First-principles data

Crystal & Case & Theory & Remark & Vertical CTL (+1 → +2) referenced to the VBM of a-InGaZnO₄ [eV] & Lattice relaxation energy following the vertical +1 → +2 transition [eV] & Mass-weighted displacement ΔQ between charge states +2 and +1 [amu^½ Å] \\
\hline
N-on-O substitutional defect near the amorphous SiO₂/amorphous InGaZnO₄ heterointerface & at a depth of 1.3 Å in amorphous InGaZnO₄ from interface 1, with 1 Ga and 2 In nearest neighbors & hybrid DFT (HSE06) & one site in one model; a metastable level; the glass itself may hold the carrier; includes a wider rearrangement of the stack; not converged with the cell's size; this method missed its lab check; includes rebonding & -0.13 & 2.08 & 30.0 \\